{"compound": "a-SiO₂ (4.1 OH/nm²)", "system": "band of the twist of CH2 bonded to C and N (mixed with the wag of CH2 bonded to C and N; one mode per cell) at the reacting site after the step (O)2Hf(NEtMe)2* + H2O → (O)2Hf(NEtMe)(OH)* + HNEtMe (earlier: Hf(NEtMe)4 binds at O-H and loses NEtMe as HNEtMe, then the grafted group loses NEtMe as HNEtMe to another O-H), lateral cell size 1.5 nm²", "method": "rev-vdW-DF2", "remark": "such values missed their lab check in r2SCAN+rVV10; one small patch, and a learned potential made the glass; the product may have lower forms", "band position (harmonic approximation) [cm⁻¹]": 1299}